Br2FeNiP2 in Pm, P = 6 GPa by PBEsol -> density of states within about 0.2 eV of the Fermi level 0.536 states/eV per atom
PbZn in P-6m2 by LDA+SOC -> density of states within about 0.2 eV of the Fermi level 0.404 states/eV per atom
Li2Zn in I4/mmm by PBE -> density of states within about 0.2 eV of the Fermi level 0.389 states/eV per atom, mean Fermi velocity 7.843 10⁵ m/s
Pb2NbSnO6 in P4/mmm by PBE -> density of states within about 0.2 eV of the Fermi level 0.281 states/eV per atom
HfSTe, freestanding sheet, at the lattice parameters of ReSTe by revPBE -> density of states within about 0.2 eV of the Fermi level 1.233 states/eV per atom
Zr2SiO3 in P-6m2 by PBEsol -> density of states within about 0.2 eV of the Fermi level 0.493 states/eV per atom
Ge2Si2Ti3Zr in Pmm2, P = 4 GPa by LDA -> density of states within about 0.2 eV of the Fermi level 0.522 states/eV per atom
AlI2Pd4Ru, freestanding sheet, in-plane εxx = εyy = +1% by PBEsol -> density of states within about 0.2 eV of the Fermi level 0.906 states/eV per atom, energy relative to the unstrained cell 1.794 meV/atom, mean in-plane stress, positive in tension 1.192 N/m
C2Cr6GeZn in P4/mmm by LDA -> density of states within about 0.2 eV of the Fermi level 0.998 states/eV per atom, shear modulus (Hill average) 105.6 GPa, Young's modulus (Hill average) 279.4 GPa, elastic constant C11 528.0 GPa, elastic constant C12 127.1 GPa, elastic constant C13 131.5 GPa
SiC in P-6m2 by revPBE -> density of states within about 0.2 eV of the Fermi level 0.284 states/eV per atom, mean Fermi velocity 10.81 10⁵ m/s
CHfNW in P4/mmm, at the lattice parameters of HfNbCN by r2SCAN -> density of states within about 0.2 eV of the Fermi level 0.420 states/eV per atom, mean Fermi velocity 7.054 10⁵ m/s
C40 vanadium disilicide by PBE -> density of states within about 0.2 eV of the Fermi level 0.590 states/eV per atom
1T-TaSe2 in P-3m1, -3% biaxial strain in the (0001) plane by PBE+D3(BJ) -> density of states within about 0.2 eV of the Fermi level 0.448 states/eV per atom, mean Fermi velocity 6.437 10⁵ m/s, energy relative to the unstrained cell 21.87 meV/atom, mean in-plane stress, positive in tension -5.725 GPa
WReS2Se2 in P-6m2, +1.6% biaxial strain in the (11-20) plane, other dimensions held by rev-vdW-DF2 -> density of states within about 0.2 eV of the Fermi level 0.395 states/eV per atom
MoRu2Ti in P4/mmm by PBE -> density of states within about 0.2 eV of the Fermi level 0.732 states/eV per atom, mean Fermi velocity 4.532 10⁵ m/s
Bi2Ga2InSb in P3m1, -0.75% isotropic strain within the (0001) plane by vdW-DF-cx -> density of states within about 0.2 eV of the Fermi level 0.069 states/eV per atom, energy relative to the unstrained cell 0.856 meV/atom, mean in-plane stress, positive in tension -0.590 GPa